Simulation summary

[r2SCAN on HSE06 geometries] β-Si₃N₄, pair made of a silicon-on-nitrogen antisite defect and a vacancy on the nitrogen sublattice (SiN–VN), charge -1, spin 1/2, on the N site with 3 Si at a mean 1.74 Å and the N site with 3 Si at a mean 1.74 Å, about C1 symmetry, nucleus: N with 3 Si at 1.72 to 1.77 Å, 1.77 Å from the atom with the most spin (remark: this charge is never the stable one): quadrupole coupling eQVzz/h of ¹⁴N = -2.16 MHz, net spin on the atom (in its Voronoi cell) = 0.067 electrons
[r2SCAN on HSE06 geometries] sinoite (Si₂N₂O), vacancy on the silicon sublattice (VSi), charge +1, spin 1/2, about C1 symmetry, nucleus: N with 3 Si at 1.72 Å, 2.77 Å from the atom with the most spin (remark: the state is in doubt): quadrupole coupling eQVzz/h of ¹⁴N = -1.87 MHz, net spin on the atom (in its Voronoi cell) = 0.017 electrons
[PBEsol on HSE06 geometries] α-GaN, gallium-on-nitrogen antisite defect (GaN), charge 0, spin 1, about C3v symmetry, nucleus: N with 4 Ga at 1.92 to 1.97 Å, 3.39 Å from the atom with the most spin, mean of 3 alike (remark: the sign means little, as η is near 1): quadrupole coupling eQVzz/h of ¹⁴N = 0.50 MHz
[r2SCAN on HSE06 geometries] B4 ZnO, pair made of nitrogen incorporated on the oxygen sublattice and nitrogen incorporated on the oxygen sublattice (NO–NO), charge +1, spin 1/2, about C1 symmetry, nucleus: N with 1 N at 1.18 Å and 2 Zn at 2.10 to 2.16 Å, part of the defect and with the most spin (remark: this charge is never the stable one): quadrupole coupling eQVzz/h of ¹⁴N = 4.75 MHz, net spin on the atom (in its Voronoi cell) = 0.425 electrons